r2SCAN+D4 predicts that 2H-SiC [P63mc] (started as wurtzite) (remark: doubtful: it includes the strain energy of another functional's geometry) has an E − E(R3m) of 3.36 meV per atom.